[DFT (r2SCAN)] monoclinic Ba₂PtIrO₆ (C2/m): formation energy per atom = -1.73 eV per atom